crystal & space group & system & method & theoretical band gap E_g [eV] \\
\hline
CsNa2TaS4 & I-42m & (100) facet, 10.8 Å film & HSE06 hybrid DFT & 3.40 \\
K2NaZnF6 & Fm-3m & (110) facet, 8.8 Å film & HSE06 hybrid DFT & 0.00 \\